| formula | symmetry | case | functional | remark | result |
|---|---|---|---|---|---|
| GdRu$_{3}$B$_{2}$ | P6/mmm | neutral missing B atom, 36-site supercell | PBEsol+U | - | density of states within about 0.4 eV of the Fermi energy 0.754 states/eV per atom; spin polarisation of the electronic states near the Fermi level 5.25 %; net spin magnetization integrated over the cell 41.33 μ_B; max. atomic spin moment m$_{s}$ 6.930 μ_B |
| K2RuF2Cl4 | C2/m, No. 12 | neutral interstitial ruthenium, 36-atom simulation cell | HSE06 hybrid DFT | - | computed largest E$_{g}$ near the Fermi energy 0.941 eV; computed highest occupied to lowest unoccupied eigenvalue gap 0.027 eV; net spin magnetization integrated over the cell 10 μ_B; max. atomic spin moment m$_{s}$ 1.915 μ_B |
| triclinic bismuth tantalate | - | Sr substitutional on Ta (site 1 of 2), on 1 of 4 sublattice sites | GGA-PBEsol | - | net spin magnetization integrated over the cell 1 μ_B; max. atomic spin moment m$_{s}$ 0.202 μ_B |
| Ti$_{2}$AgAl$_{3}$ | R$\bar{3}$m | Sn substitutional on Al, on 1 of 12 sublattice sites | rMS-RPBEl | - | density of states within about 0.4 eV of the Fermi energy 0.620 states/eV per atom; spin polarisation of the electronic states near the Fermi level -26.50 %; net spin magnetization integrated over the cell 5.579 μ_B; max. atomic spin moment m$_{s}$ 0.601 μ_B |
| Y2RuF2 | I4/mmm, No. 139 | (1 0 0) surface, film thickness 12.2 Å | r2SCAN meta-GGA | doubtful | density of states within about 0.2 eV of the Fermi energy 0.168 states/eV per atom |
| (11$\bar{2}$0)-oriented ScHf$_{3}$C$_{2}$S$_{2}$ surface | P3m1 | t$_{film}$ = 6.7 Å | r2SCAN meta-GGA | - | surface energy 2.37 J/m² |
| inverse Heusler Mn$_{2}$CoAl | - | - | GGA-PBEsol | doubtful | computed band gap E$_{g}$ 0.00 eV |
| Hf$_{2}$ZrTi$_{2}$S$_{10}$ | P$\bar{3}$m1 | neutral F interstitial defect, vs. pure elements, 45 atoms/cell | r2SCAN+D3(BJ) | - | formation energy -1.05 eV |
| Sc$_{3}$In$_{5}$ | Cmmm | neutral antisite Sc on the In sublattice (site 3 of 3), 32-site supercell, μ_Sc at the Sc-rich limit | SCAN+rVV10 | doubtful: it includes the strain energy of another functional's geometry | formation energy -0.38 eV |
| CdZn$_{4}$SeTe$_{4}$ | Cm | neutral missing Te atom (site 4 of 4), vs. pure elements, 30 atoms/cell | PBEsol+D3(BJ) | doubtful: it includes the strain energy of another functional's geometry | formation energy 3.67 eV |
| Zn$_{2}$Ge$_{3}$O$_{8}$ | C2/m | - | r2SCAN meta-GGA | - | electron effective mass m* 0.29 m₀ |
| Ti$_{6}$Al$_{2}$P | P$\bar{6}$2m | neutral antisite Al on the Ti sublattice (14-fold site), vs. pure elements, 54 atoms/cell | mBEEF | doubtful: it includes the strain energy of another functional's geometry | formation energy 0.25 eV |
| SrNi4P2 | P42/mnm | (001) surface, 3.5 Å film | HSE06 hybrid DFT | doubtful | work function Φ 3.16 eV |
| PdCu3 | I4/mmm | (100) surface, 5.5 Å film | r2SCAN meta-GGA | - | surface energy 1.73 J/m² |
| cubic rhenium trioxide | - | - | AM05 | - | density of states within about 0.4 eV of the Fermi energy 0.234 states/eV per atom |
| (001)-oriented Co$_{3}$PdNi surface | Cmcm | t$_{film}$ = 4.0 Å | PBEsol+DMFT | - | largest persistent d-electron local moment in the paramagnet 1.495 μ_B; instantaneous d-shell moment (maximum over sites) 1.847 μ_B; quasiparticle mass enhancement 3.468 |
| ScTiCu$_{4}$Al$_{2}$ | P4/mmm | neutral antisite Cu on the Al sublattice (8-fold site), vs. pure elements, 32 atoms/cell | OFR2 | doubtful: it includes the strain energy of another functional's geometry | formation energy 0.98 eV |
| Pt$_{3}$Al | P4/mbm | Ta substitutional on Pt (site 3 of 3), on 1 of 24 sublattice sites | r2SCAN-L | doubtful: it includes the strain energy of another functional's geometry | energy of substitution -1.09 eV |
| indium sulphide | - | free-standing 2D crystal | r2SCAN meta-GGA | - | conduction band minimum below the vacuum level 4.77 eV |
| ZnIn2VO6 | P1 | - | r2SCAN meta-GGA | - | max. atomic spin moment m$_{s}$ 0.817 μ_B |
| La$_{3}$Bi$_{2}$Te | Immm | neutral H interstitial defect, vs. pure elements, 30 atoms/cell | HSE06 hybrid DFT | doubtful: it includes the strain energy of another functional's geometry | formation energy 0.19 eV |
| TiMnRuAl | F-43m | Mo substituting for Mn, 1 in 8 | r2SCAN meta-GGA | - | cell length a 6.116 Å; average bond length at the dopant site (8 nearest neighbors) 2.607 Å; change in cell volume per atom 0.468 % |
| (0001)-oriented magnesium boron nitride surface | P6$_{3}$/m | t$_{film}$ = 4.5 Å | r2SCAN+D4 | - | IP 4.96 eV |
| (110)-oriented ordered ScAs$_{0.5}$Sb$_{0.5}$ surface | P4/mmm | t$_{film}$ = 8.4 Å | rMS-RPBEl | - | density of states within about 0.2 eV of the Fermi energy 0.132 states/eV per atom |
| hafnium diantimonide | P4/nmm | - | r2SCAN+D3(BJ) | - | density of states within about 0.4 eV of the Fermi energy 0.322 states/eV per atom |
| Sc3RhCo2Ge3 | Amm2 | (010) surface, 22.1 Å film | GGA-PBEsol | - | surface energy 2.18 J/m² |
| Pt$_{2}$Te$_{3}$ | R$\bar{3}$m | Sn substitutional on Pt (next to 6 Te), on 1 of 16 sublattice sites | N12 | - | density of states within about 0.4 eV of the Fermi energy 0.370 states/eV per atom |
| TiRuRhAl | F-43m | (110) surface, 8.5 Å film | optB88-vdW | doubtful: it includes the strain energy of another functional's geometry | surface energy 2.52 J/m² |
| Sc$_{6}$Bi$_{2}$SbSe$_{3}$ | C2/m | - | optPBE-vdW | - | E$_{form}$ -1.20 eV/atom |
| Ca$_{9}$Bi$_{3}$N$_{2}$ | P$\bar{3}$m1 | - | BLYP | - | density of states within about 0.4 eV of the Fermi energy 0.430 states/eV per atom |
| zirconium germanate | P2$_{1}$/c | - | GGA-PBEsol | - | orientationally averaged effective hole mass (harmonic average) 1.897 m₀ |
| CaOCl | - | free-standing 2D crystal | HISS | - | conduction band minimum below the vacuum level 2.85 eV |